DFT results

CaScAl₄ (Pmma) / LDA (remark: doubtful: it includes the strain energy of another functional's geometry) / E_f: -0.42 eV/atom
PdPt₂BiTe (P2₁/m) / PBEsol (remark: doubtful: the cells may differ in a second way, such as a distortion that only some of them made, so their differences needn't come from the stated change) / near-Fermi-level density of states (DOS, window half-width ≈ 0.2 eV): 0.547 states/eV per atom
MgBi₂O₆ (P-31m) / r2SCAN / volume: 12.9 Å³/atom
SrNbPS₂ (P4/mmm) / WC / near-Fermi-level density of states (DOS, window half-width ≈ 0.2 eV): 0.352 states/eV per atom
BeMnS₂ (I-42d) / LAK (remark: doubtful) / electron effective mass m*: 2.52 m0
36H-silicon carbide, [0001]–[11-20] shear strain: +6.75% / PBEsol / theoretical band gap: 1.26 eV [experiment: unstrained SiC (4H, P63mc): band gap 3.23 eV (indirect)]
InB₂N₃ (P6₃/m) / rVV10 / volume: 11.5 Å³/atom
VW₂Se₆ (P-31m) / PBEsol+DMFT / theoretical band gap: 0.00 eV